Calculated properties

DFT-r2SCAN run on gallium arsenate (C2221, orthorhombic), at 300 K finished: intragrain lattice thermal conductivity along a for a grain size of 100 nm = 3.6 W m⁻¹ K⁻¹, lattice thermal conductivity κL of an individual 100 nm crystallite along the b axis = 3.7 W m⁻¹ K⁻¹, lattice thermal conductivity along the c axis within a single 100 nm grain = 6.2 W m⁻¹ K⁻¹